First-principles data

Within GGA-PBEsol, PbAu4SiP4 (space group Amm2, No. 38) is found to have a unit cell dimension a of 10.91 Å, a lattice constant b of 3.183 Å, a unit cell dimension c of 11.41 Å, a density of 9.614 g/cc and a mean nearest-neighbour distance of 2.336 Å.
MgBaLi4Si2 (space group Pmm2, No. 25) ((100) biaxial strain, ε = -1.2%) was studied in GGA-PBEsol, where its unit cell dimension a equals 4.502 Å, its lattice constant b equals 6.180 Å, its unit cell dimension c equals 5.771 Å, its density equals 2.539 g/cc, its mean nearest-neighbour distance equals 2.691 Å and its shortest Mg nearest-neighbour distance equals 2.881 Å.
Within GGA-PBEsol, Fe2CoNiB2 (space group Pma2) (+1.5% biaxial strain in the (001) plane) is found to have a unit cell dimension a of 4.253 Å, a lattice constant b of 5.018 Å, a unit cell dimension c of 4.885 Å, a density of 7.994 g/cc, a mean nearest-neighbour distance of 2.117 Å and a shortest Ni nearest-neighbour distance of 2.130 Å.
SnZrPb2O6 (space group Fm-3m, No. 225) (pressure: 7.5 GPa) was studied in GGA-PBEsol, where its unit cell dimension a equals 8.085 Å, its density equals 9.052 g/cc, its mean nearest-neighbour distance equals 2.182 Å, its shortest Sn nearest-neighbour distance equals 2.010 Å, its longest Sn bond length in the first coordination shell equals 2.010 Å and its volume change equals -3.973 %.
As measured, unstrained NiO (NaCl type, rhombohedrally distorted, R-3m) has a = 4.18 Å. As measured, unstrained NiO (trigonal, R-3m) has a density of 6.79 g/cm³ (296 K, X-ray density). NiO (space group R-3m, No. 166) ((11-20) biaxial strain, ε = +1%) was studied in GGA-PBEsol, where its unit cell dimension a equals 2.937 Å, its unit cell dimension c equals 7.161 Å, its density equals 7.028 g/cc, its mean nearest-neighbour distance equals 2.059 Å, its shortest Ni nearest-neighbour distance equals 2.059 Å and its longest Ni bond length in the first coordination shell equals 2.081 Å.
ZnSnS2 (space group Pm, No. 6) was studied in rev-vdW-DF2 (remark: doubtful), where its unit cell dimension a equals 4.343 Å.
Within GGA-PBEsol, MgSrSe2 (space group R-3m, No. 166) ((0001) biaxial strain, ε = -1.5%) is found to have a unit cell dimension a of 4.063 Å, a unit cell dimension c of 20.39 Å, a density of 4.611 g/cc, a mean nearest-neighbour distance of 2.837 Å, a shortest Sr nearest-neighbour distance of 3.034 Å and a longest Sr bond length in the first coordination shell of 3.034 Å.
Tl4Pt (space group Im-3m, No. 229) (pressure: 3 GPa) was studied in r2SCAN meta-GGA, where its unit cell dimension a equals 6.498 Å, its density equals 12.26 g/cc, its mean nearest-neighbour distance equals 2.814 Å, its shortest Tl nearest-neighbour distance equals 2.814 Å, its longest Tl bond length in the first coordination shell equals 2.814 Å and its volume change equals -6.108 %.
V2SSe2 (space group P-3m1) (at 0.5 GPa) was studied in PBE+D3(BJ), where its unit cell dimension a equals 3.619 Å, its unit cell dimension c equals 9.684 Å, its density equals 4.413 g/cc, its mean nearest-neighbour distance equals 2.269 Å, its shortest V nearest-neighbour distance equals 2.163 Å and its longest V bond length in the first coordination shell equals 2.428 Å.
Within GGA-PBEsol, CuLi2AgS2 (space group P-6m2, No. 187) (pressure: 4 GPa) is found to have a unit cell dimension a of 4.033 Å, a unit cell dimension c of 6.149 Å, a density of 4.781 g/cc, a mean nearest-neighbour distance of 2.478 Å, a shortest Ag nearest-neighbour distance of 2.329 Å and a longest Ag bond length in the first coordination shell of 2.329 Å.
Within GGA-PBE, Ti2Zr3Hf3O16 (space group C2, No. 5) is found to have a unit cell dimension a of 11.52 Å, a lattice constant b of 5.072 Å, a unit cell dimension c of 10.11 Å, a density of 7.158 g/cc, a mean nearest-neighbour distance of 1.984 Å and a conventional unit cell angle β of 114.2 °.
Bi4PO4I (space group C2/m, No. 12) ((001) biaxial strain, ε = +1.5%) was studied in GGA-PBEsol, where its unit cell dimension a equals 12.89 Å, its lattice constant b equals 3.918 Å, its unit cell dimension c equals 8.050 Å, its density equals 8.952 g/cc, its mean nearest-neighbour distance equals 2.432 Å and its shortest O nearest-neighbour distance equals 2.216 Å.
Within GGA-PBE, BaIn4Si3 (space group P4/mmm) is found to have a unit cell dimension a of 4.766 Å, a unit cell dimension c of 9.295 Å, a density of 5.356 g/cc and a mean nearest-neighbour distance of 2.872 Å.
ScInGaN3 (space group Cm) was studied in GGA-PBEsol, where its unit cell dimension a equals 12.23 Å, its lattice constant b equals 3.392 Å, its unit cell dimension c equals 8.072 Å, its density equals 5.536 g/cc, its mean nearest-neighbour distance equals 2.026 Å and its conventional unit cell angle β equals 103.5 °.
Within GGA-PBEsol, Ge2Sb2SeTe4 (space group Cm, No. 8) is found to have a unit cell dimension a of 13.25 Å, a lattice constant b of 5.935 Å, a unit cell dimension c of 9.318 Å, a density of 6.237 g/cc, a mean nearest-neighbour distance of 2.800 Å and a conventional unit cell angle β of 134.7 °.
Ni5Pd2IrSi8 (space group Pm, No. 6) ([100] axis strained uniaxially by -0.75%) was studied in GGA-PBE, where its unit cell dimension a equals 5.282 Å, its lattice constant b equals 3.422 Å, its unit cell dimension c equals 11.73 Å, its density equals 7.233 g/cc, its mean nearest-neighbour distance equals 2.334 Å and its shortest Ir nearest-neighbour distance equals 2.397 Å.
Within GGA-PBE, SnHfBa2Te6 (space group P-3m1, No. 164) (pressure: 3 GPa) is found to have a unit cell dimension a of 7.632 Å, a unit cell dimension c of 6.440 Å, a density of 6.836 g/cc and a mean nearest-neighbour distance of 3.067 Å.
Within GGA-PBE, a two-dimensional structure of WSe2 is found to have a unit cell dimension a of 3.322 Å, a mean nearest-neighbour distance of 2.550 Å, a thickness between the outermost atoms of 3.361 Å, a shortest Se nearest-neighbour distance of 2.550 Å and a longest Se bond length in the first coordination shell of 2.550 Å.
Y2Sc3N5 (space group C2/m) was studied in GGA-PBE, where its unit cell dimension a equals 10.97 Å, its lattice constant b equals 3.316 Å, its unit cell dimension c equals 8.131 Å, its density equals 4.941 g/cc, its mean nearest-neighbour distance equals 2.265 Å and its conventional unit cell angle β equals 119.6 °.
Within DFT-LDA, NiZr6Te2 (space group P-62m, No. 189) is found to have a unit cell dimension a of 7.590 Å, a unit cell dimension c of 3.637 Å, a density of 7.882 g/cc and a mean nearest-neighbour distance of 2.772 Å.
When unstrained ZnTe (cubic, F-43m) is measured, the density is 5.72 g/cm³ (298 K). Within GGA-PBEsol, ZnTe (space group P6_3mc, No. 186) ((0001) biaxial strain, ε = +1%) is found to have a unit cell dimension a of 4.334 Å, a unit cell dimension c of 20.92 Å, a density of 5.649 g/cc, a mean nearest-neighbour distance of 2.632 Å, a shortest Zn nearest-neighbour distance of 2.627 Å and a longest Zn bond length in the first coordination shell of 2.645 Å.
Experiment gives CuAl (η, C2/m) a density of 5.31 g/cm³. Within GGA-PBEsol, CuAl (space group P-6m2, No. 187) is found to have a unit cell dimension a of 2.759 Å, a unit cell dimension c of 4.046 Å, a density of 5.637 g/cc, a mean nearest-neighbour distance of 2.575 Å, a shortest Al nearest-neighbour distance of 2.575 Å and a longest Al bond length in the first coordination shell of 2.759 Å.
Within PBE+D3(BJ), MoSTe (space group R3m, No. 160) ((0001) biaxial strain, ε = +1.5%) is found to have a unit cell dimension a of 3.372 Å, a unit cell dimension c of 18.91 Å, a density of 6.837 g/cc, a mean nearest-neighbour distance of 2.524 Å, a shortest Mo nearest-neighbour distance of 2.430 Å and a longest Mo bond length in the first coordination shell of 2.713 Å.
NbMo2CN2 (space group Pm, No. 6) was studied in GGA-PBEsol, where its unit cell dimension a equals 5.058 Å, its lattice constant b equals 2.853 Å, its unit cell dimension c equals 5.176 Å, its density equals 8.259 g/cc, its mean nearest-neighbour distance equals 2.028 Å and its conventional unit cell angle β equals 119.0 °.